DFT results

Task: estimate the detailed balance with unit sticking on r2SCAN+rVV10//rev-vdW-DF2 result for cyclo[CH2CH2CH2CHCH]/NbSi2(10-12) adsorption system (Si-terminated surface) (remark: the same calculation in rev-vdW-DF2 missed its lab check on binding energies).
Answer: log10 of the desorption rate constant in s⁻¹ (200 °C) 4.9, log10 of the desorption rate constant in s⁻¹ (300 °C) 7.1 and log10 of the desorption rate constant in s⁻¹ (400 °C) 8.6

Task: estimate the LDA result for layered hexagonal (flat-constrained) AlN anion-doped with O on 12.5% of anion sites and charge-compensated by vacancies on 4.17% of cation sites (supercell of Al46N42O6, σij = 0 for all components) (remark: not checked against measurements).
Answer: energy relative to the wurtzite phase 145.5 meV per formula unit

Task: estimate the ωB97M-V//ωB97X-D3(BJ) result for gaseous InF2 (name: indium difluoride).
Answer: change in the cation's energy on relaxing from the neutral's geometry -1.12 eV and change in the anion's energy on relaxing from the neutral's geometry -0.41 eV

Task: estimate the r2SCAN with HSE06 band edges result for a Pt-for-Al substitution in corundum (Al2O3) (optimal growth conditions for doping, Pt at 0 eV and Al at -6.62 eV on a chemical-potential scale where the pure elements are 0) (remark: not converged with the cell's size; the defect may not keep this charge in a larger cell; an unsure finite-size correction; not checked against measurements).
Answer: formation energy with Fermi level at valence band top (charge +3) -2.02 eV

Q: What does ωB97M-V//ωB97X-D3(BJ) give for the gas-phase dissociation GaMe3(SMe2)⁺ → GaMe2(SMe2)⁺ + CH3 (remark: not checked against measurements)?
A: The dissociation energy at 0 K is 0.42 eV.

Task: estimate the PBEsol on HSE06 geometries result for interstitial Fe in monoclinic HfO2 (space group P21/c) (charge +2, spin 2, about Ci symmetry, nucleus: O with 4 Hf at 2.17 to 2.24 Å, 3.09 Å from the atom with the most spin, mean of 2 alike).
Answer: isotropic ¹⁷O hyperfine coupling a -0.16 MHz, axial ¹⁷O hyperfine coupling b (A∥ = a + 2b) -0.52 MHz, quadrupole coupling eQVzz/h of ¹⁷O -0.61 MHz and net spin on the atom (in its Voronoi cell) 0.004 electrons

Q: What does transition-state theory on optB88-vdW//r2SCAN+rVV10 give for the reaction N-H* + Hf(NEtMe)4 → N-Hf(NEtMe)3* + HNEtMe (Hf(NEtMe)4 = tetrakis(ethylmethylamido)hafnium) on AlN(0001), with NH2 on three in four of the top Al atoms and NH3 on the rest (1.00 nm² cell, gas at 10 Pa) (remark: r2SCAN+rVV10 missed its lab check on sticking probabilities; crowded by its periodic images; the polar slab has an unscreened field)?
A: The Arrhenius activation energy of the reaction from the adsorbed state (250 °C) is 1.02 eV, the log10 of the rate constant of the reaction from the adsorbed state in s⁻¹ (250 °C) is 1.4, the log10 of the reverse rate constant in s⁻¹ (250 °C) is 12.9 and the log10 of the reaction probability per collision (250 °C) is -6.9.

Q: What does r2SCAN+rVV10//rev-vdW-DF2 give for the reaction Ru(acac)3* → Ru(CH3C(O)CC(CH3)O)(acac)2* + H* on Al-terminated RuAl(100) precovered with 1.2 acac per nm² (1.61 nm² cell, acac: acetylacetonate) (remark: the same calculation in rev-vdW-DF2 missed its lab check on clean surfaces' barriers; the barrier may be too high, as the path starts above the reactants' lowest state; any barrier to entering the layer is left out)?
A: The energy of the transition state relative to the gas-phase reactant is -1.39 eV.

Task: estimate the r2SCAN-D4/SMD//B3LYP-D4 with 12 explicit outer waters result for the aqueous equilibrium [Ni(H2PO4)(H2O)5]⁺ ⇌ [Ni(HPO4)(H2O)5] + H⁺ (ligand, in any protonation state: phosphate) (remark: the same calculation in ωB97M-V/SMD missed its lab check; the method's mean absolute error on like measurements is 2.6 log units).
Answer: pKa at 25 °C 1.7

Task: estimate the DD-r2SCAN result for a Sc-for-B substitution in cubic BN (lowest-energy configuration for each charge state) (remark: not checked against measurements).
Answer: relaxation volume (charge 0) 13.5 Å³, slope of the formation energy with tensile biaxial strain in the (001) plane (charge 0) -543 meV/% and slope of the formation energy with tensile strain under uniaxial stress along [110] (charge 0) -274 meV/%

Q: What does optB88-vdW//r2SCAN+rVV10 give for HfCl4 adsorbed on a full inhibitor layer of trimethoxy(propyl)silane (bound by Si(nPr)(OMe)3 + H* → SiC5H13O2* + CH4O; 2.0 per nm²) on a-TiO2 slab with 4.1 surface OH per nm² (A = 1.46 nm² per cell) (remark: not checked against measurements; it binds more strongly between the inhibitors; one patch of a glass that a learned potential made)?
A: The molecular adsorption energy (negative if bound) is -1.46 eV.

Q: What does optB88-vdW//rev-vdW-DF2 give for the Al/Ni-terminated NiAl(110) surface with adsorbed Ni(CH3C(O)CC(CH3)O) (remark: the same calculation in rev-vdW-DF2 missed its lab check)?
A: The formation energy (against Ni(s), CH4(g), H2O(g) and H2(g)) is 4.76 eV.

Task: estimate the ωB97X-D3(BJ) result for gaseous InBr2⁺ (singlet, cation of: indium dibromide).
Answer: zero-point energy 0.048 eV

Task: estimate the PBEsol + Boltzmann transport with a constant mean free path result for NiMgGe (space group No. 62) (r2SCAN-relaxed structure, b < a < c) (remark: the same calculation in r2SCAN missed its lab check; the mean Hall coefficient's sign depends on the scattering that is assumed; so anisotropic that a polycrystal's value can lie far from the mean).
Answer: ordinary weak-field Hall coefficient at 295 K (negative if electron-like) (field along a) -0.851 ×10⁻¹⁰ m³/C, ordinary weak-field Hall coefficient at 295 K (negative if electron-like) (field along b) -0.210 ×10⁻¹⁰ m³/C, ordinary weak-field Hall coefficient at 295 K (negative if electron-like) (field along c) -0.137 ×10⁻¹⁰ m³/C and ordinary weak-field Hall coefficient at 295 K (negative if electron-like) (averaged over directions) -0.399 ×10⁻¹⁰ m³/C

Q: What does rev-vdW-DF2 give for CNH(a) → CN(a) + H(a) on the Mo(321) facet (remark: not checked against measurements)?
A: The reaction energy (each species adsorbed separately) is -0.81 eV.

Q: What does transition-state theory on PBE0-D3(BJ) on r2SCAN+rVV10 geometries give for one Ne atom in porous methylated silica glass (SiCOH) containing two CH3 groups per three Si (modeled by Si27C18O45H54) (remark: not checked against measurements; the glass is a bond-switching model; may be far too high, as there is hardly a barrier; uncertain by an order of magnitude or more; a real film may be far more permeable; in some cells what the saddle joins is unconfirmed, or a lower path may be missing, or the top is approximate, as no saddle converged)?
A: The log10 of the permeability in mol/(m s Pa) (dilute gas, 25 °C, median over 5 cells) is -11.6, the log10 of the permeability in mol/(m s Pa) (dilute gas, 200 °C, median over 5 cells) is -11.8 and the log10 of the permeability in mol/(m s Pa) (dilute gas, 400 °C, median over 5 cells) is -11.9.

Q: What does ωB97X-D3(BJ) give for gaseous ZrCp2 (name: bis(cyclopentadienyl)zirconium)?
A: The zero-point energy is 4.584 eV.

Task: estimate the scalar-relativistic r2SCAN result for a free pair of neutral carbon and cobalt atoms (lowest state found, φ defined by V(r) = (Z_1Z_2e²/4πε_0r)φ(r)) (remark: not checked against measurements).
Answer: screening function (0.1 Å apart) 0.492, screening function (0.125 Å apart) 0.428, screening function (0.15 Å apart) 0.373, screening function (0.2 Å apart) 0.284, screening function (0.25 Å apart) 0.218 and screening function (0.3 Å apart) 0.171

Task: estimate the rev-vdW-DF2 result for atomic N on the Rh(111) surface (the most weakly bound atom of an adsorbed layer of 10.6 N atoms/nm² (6 per cell), with the others left on the surface, most stable site) (remark: metastable, as a structure with two adatoms bonded lies lower).
Answer: largest displacement of a host atom (in the cell, from all its N atoms together) 0.27 Å and strain energy of the host lattice (in the cell, from all its N atoms together) 1.03 eV

Task: estimate the r2SCAN-D4/SMD//B3LYP-D4 result for HF + Si(OH)3(OP(O)(OH)2) → H3PO4 + SiF(OH)3 (in water) (undissociated solutes at 1 mol L⁻¹ in pure water, no explicit solvent molecules) (remark: checked against only a few measurements; the continuum hydrates HF too weakly).
Answer: Gibbs energy of reaction at 25 °C -44.6 kJ/mol

Q: What does HSE06 on r2SCAN geometries give for an In atom (neighbours O at 2.11, 2.13, 2.27, 2.30 and 2.34 Å; H at 1.85 Å; nearest metal Zn at 3.05 Å; 1.85 Å from the defect) at an O vacancy holding one H (charge -1; as H on metal; the missing O was bonded to 4 In; nearest metals In at 1.9 Å, In at 2.0 Å, In at 2.3 Å, In at 2.3 Å and Ga at 3.5 Å) in amorphous In-Ga-Zn-O (In:Ga:Zn = 3:1:2) (remark: such values missed their lab check, which had only other elements; a learned potential made the glass; metals trap two of the electrons, and in HSE06 such forms are almost never as stable as charge +1)?
A: The quadrupole coupling C_Q of ¹¹⁵In is 272 MHz and the field-gradient asymmetry η is 0.66.

Q: What does CCSD(T)//PBE0-D3(BJ) give for the gas-phase reaction Ru(cod)(CO)3 → Ru(CO)3 + cod (cod: 1,5-cyclooctadiene) (remark: not checked against measurements)?
A: The bond dissociation enthalpy at 298 K is 255.9 kJ/mol.

Q: What does DD-RSH-CAM give for a Mo interstitial defect in zinc-blende BP (space group No. 216)?
A: The distance from the Mo atom to its nearest neighbour, B (charge +2) is 2.05 Å, the distance from the Mo atom to its nearest neighbour, B (charge +1) is 2.02 Å and the distance from the Mo atom to its nearest neighbour, B (charge 0) is 2.06 Å.

Task: estimate the B2GP-PLYP-D3(BJ)//ωB97X-D3(BJ) result for the gas-phase ion-pair formation e⁻ + TaMeCl3 → TaMeCl2⁺ + Cl⁻ + e⁻ (remark: not checked against measurements).
Answer: thermochemical threshold energy at 0 K 8.24 eV

Q: What does ωB97M-V//r2SCAN+rVV10 give for the reaction Si-H* + AcOH → Si-OAc* + H2 (AcOH = acetic acid) on Si(100)-(2×1), with one H on each dimer atom (1.18 nm² cell) (remark: r2SCAN+rVV10 missed its lab check on barriers)?
A: The activation barrier (from the adsorbed state) is 1.42 eV and the transition-state energy (relative to the separated reactants) is 0.99 eV.

Q: What does PBEsol (partly with r2SCAN force constants) + T-matrix and Boltzmann transport give for a Mo interstitial defect in zinc-blende GaAs (electrically neutral) (remark: the same calculation in r2SCAN missed its lab check; from a small supercell, whose images affect the defect strongly; the force constants are rough)?
A: The lattice thermal conductivity at 300 K (1e17 defects/cm³) is 35.8 W/(m K), the lattice thermal conductivity at 300 K (1e18 defects/cm³) is 35.0 W/(m K), the lattice thermal conductivity at 300 K (1e19 defects/cm³) is 30.2 W/(m K), the lattice thermal conductivity at 300 K (1e20 defects/cm³) is 18.1 W/(m K) and the lattice thermal conductivity at 300 K (1e21 defects/cm³) is 7.71 W/(m K).

Task: estimate the rev-vdW-DF2 result for the adsorbed SiCl2N(C(CH3)(NCH(CH3)2))(CH(CH3)2) species on CoSi2(111) terminated at its Si layer.
Answer: longest Si-Cl bond length within the adsorbate 2.13 Å

Q: What does ωB97X-D3(BJ) give for gaseous RuH(PF3)2⁺ (singlet, cation of: hydridobis(trifluorophosphine)ruthenium)?
A: The Ru-H distance is 1.534 Å, the Ru-P distance (center to ligand) is 2.130 Å, the H-Ru-P angle is 84 degrees and the P-Ru-P angle is 90 degrees.

Task: estimate the rev-vdW-DF2 result for NH2 on acac-precovered Ir(111) (3.1 acac/nm²) (1.61 nm² cell, acac: acetylacetonate) (remark: the layer rearranges into a lower form than its reference; the layer has a lower arrangement that the search missed; the search may have missed a lower arrangement of the layer).
Answer: net Bader charge on the adsorbate -0.24 e, work function change on adsorption -0.25 eV and highest harmonic wavenumber of the adsorbate 3414 cm-1

Q: What does PBEsol ΔSCF on r2SCAN+rVV10 geometries give for a Ga atom (bonded to 3 C, and to O of the surface) of intact adsorbed GaMe3 on TiN(111) with a mixed O/OH termination (O:OH = 2:1) filling all sites of the next N layer (at a coverage of 1.08/nm²) (remark: not checked against measurements; an idealized termination; the hole is probably overscreened in this small cell)?
A: The core-level Ga 2p3/2 binding-energy shift (relative to Ga bonded to 3 C in gaseous GaMe3, after adding the adsorbate-free surface's work function) is -2.89 eV.

Task: estimate the RPBE on rescaled rev-vdW-DF2 geometries result for stepped Ru(10-15) with one Ru atom at a depth of 2.3 Å replaced by Ge (remark: the same calculation in rev-vdW-DF2 missed its lab check on pure metals).
Answer: substitution energy (Ge taken from solid Ge, Ru returned to solid Ru) -0.08 eV and segregation energy (from the like site 3.9 Å deep, negative if this site is favored) -0.29 eV

Task: estimate the HISS result for a P-for-Si substitution complexed with a vacant O site in α-quartz SiO2 (space group No. 154) (total magnetic moment 1 μB for q = +2 and 0 μB for q = +1, metastable configuration at q = +1).
Answer: mass-weighted displacement ΔQ between the charge states (+2/+1) 2.37 amu^½ Å and largest displacement of an atom between the charge states (+2/+1) 0.31 Å